Calculated properties

r2SCAN+rVV10 run on CsPd2Bi2 (C2/m) finished: calculated band gap = 0.00 eV
r²SCAN run on OsBa2H6 (Fm-3m, cubic) finished: volume = 14.5 Å³/atom